When Ba3Hf2S7 in I4/mmm is calculated with GGA-PBEsol, the conduction-band effective mass is 0.23 m_e. We ran mBJ on SnInAlSrO6 in R3, #146 and found that its conduction-band effective mass is 0.37 m_e.